Computed values

compound & symmetry & system & theory & remark & result \\
\hline
tetragonal YSc$_{4}$N$_{5}$ & I4/m, tetragonal & (001) surface, film thickness 9.1 Å & r2SCAN & - & ionization energy 3.5 eV \\
trigonal TiSnSe$_{4}$ & P3m1, trigonal & Cr-for-Sn substitution, sublattice concentration 1/4 & r²SCAN+rVV10 & doubtful: the moment doesn't fit the electron count, so bands are partly filled on this k-mesh & net spin magnetization integrated over the cell 2.448 Bohr magnetons; maximum spin magnetic moment on a single atom 2.829 Bohr magnetons \\
orthorhombic Mg$_{2}$SnO$_{4}$ (magnesium orthostannate) & Pbam, orthorhombic & (100) surface, film thickness 10.4 Å & r2SCAN & - & theoretical direct gap E$_{g}$,dir 2.580 eV \\
monoclinic ordered CdBiS$_{2}$I$_{0.5}$Br$_{0.5}$ & Cm, monoclinic & - & PBEsol & - & CBM effective mass 0.30 m₀ \\
trigonal CaAl$_{2}$PbSi & P3m1, trigonal & - & PET-OMAD-S (machine-learned potential) & - & K$_{0}$ 48 GPa \\
tetragonal HfCoNiSi$_{2}$ & P4/nmm, tetragonal & (100) surface, film thickness 3.7 Å & PBEsol & - & electron work function 4.7 eV \\
In2GaSb2As & Cm & (010) surface, 6.7 Å film & PBE+D3(BJ) & - & electron affinity 4.2 eV \\
hexagonal Ru$_{4}$Rh & P6$_{3}$/mmc, hexagonal & - & PBEsol & - & D(E) averaged from about 0.4 eV below to about 0.4 eV above E$_{F}$ 0.973 states/eV per atom \\
tetragonal ZrAgGe & I4/mmm, tetragonal & (001) surface, film thickness 7.2 Å & PBEsol & - & electron work function 3.9 eV \\
orthorhombic ReP$_{3}$ & Pnma, orthorhombic & (001) surface, film thickness 7.8 Å & PBE & - & average nearest-neighbor distance 2.298 Å; film thickness measured between the outermost atomic centers 6.406 Å; minimum distance between any two atoms 2.159 Å \\
triclinic MoTe$_{4}$Br & P-1, triclinic & isolated sheet, 2 monolayers & HSE06@PBE & - & electron affinity 3.8 eV \\
hexagonal ordered Ta$_{0.5}$Nb$_{0.5}$C & P-6m2, hexagonal & neutral B interstitial, 48-site supercell & LDA & - & max. displacement of host atoms 0.512 Å \\
tetragonal ordered PbS$_{0.5}$Se$_{0.5}$ & P4mm, tetragonal & (110) surface, film thickness 12.3 Å & r2SCAN & - & specific surface energy 0.2 J m-2 \\
monoclinic TiPtSe$_{2}$Te$_{2}$ & Pm, monoclinic & neutral Ti self-interstitial, 24-atom supercell, referenced to the pure elements & MACE-MPA-0 (machine-learned potential) & doubtful: it includes the strain energy of another functional's geometry & formation enthalpy -1.1 eV \\
orthorhombic ordered Ba$_{0.5}$Sr$_{0.5}$ZnOS & Amm2, orthorhombic & - & PET-OMat-S (machine-learned potential) & - & average volume per atom 19 Å³/atom \\
rhombohedral HfGe$_{2}$N$_{4}$ & R3m, rhombohedral & neutral Hf monovacancy (4-fold site), 28-atom supercell, referenced to the pure elements & PBE & doubtful: it includes the strain energy of another functional's geometry & formation enthalpy 11.2 eV \\